Crystal & System & Functional & Remark & Result \\
\hline
amorphous phase of InGaZnO$_{4}$ (3 K/ps quench) & O atom (neighbours Zn at 1.96 Å (which has 4 O), Zn at 2.02 Å (4 O), Zn at 2.09 Å (4 O), In at 2.20 Å (6 O)), quenched sample no. 7, free of defects & r2SCAN & not checked against measurements; a learned potential made the glass & O 1s binding energy shift without final-state effects, relative to the O average in the defect-free film 0.17 eV \\
α-cristobalite SiO$_{2}$(101) with a single-silanol density of 4.9 nm⁻² & band of the skeletal bend at Mo bonded to three N and O (mixed with the skeletal bend at C bonded to three C and N; the lower in wavenumber of 2 such; 2 modes per cell) at the reacting site after the step O-H* + Mo(NtBu)2(NMe2)2 → O-Mo(NtBu)2(NMe2)* + HNMe2, slab model with a cell area of 1.6 nm² & r2SCAN+rVV10 & not checked against measurements; the product may have lower forms; less sure, as it couples to atoms that were held & infrared intensity per cell for polarization perpendicular to the surface 13 km/mol \\